Calculated properties

- NH4V3O7 (P-1): r2SCAN+U+rVV10 shortest N–H distance 1.02 Å, shortest V–O distance 1.61 Å